formula & system & theory & remark & result \\
\hline
α-cristobalite SiO2(101) with 4.9 single silanols per nm² & surface O atom (bonded to Si, and to Ta of the adsorbate; 0.3 Å below the adsorbate-free surface's top heavy atom) beside the adsorbed product of the step O-TaCl4* + NH3 → O-TaCl3(NH2)* + HCl (earlier: TaCl5 binds at O-H and loses Cl as HCl), coverage 0.61 per nm² & r2SCAN+rVV10 & the product may have lower forms & O–Si bond length 1.64 Å; oxygen–tantalum bond distance to the adsorbate 1.90 Å \\
cubic gallium monoarsenide & Si$_\text{Ga}$–O$_\text{As}$ complex, charge 0, Cs symmetry & PBEsol at r2SCAN's lattice & - & O-Si bond distance at the defect in the 64-site cell with one k-point 1.637 Å \\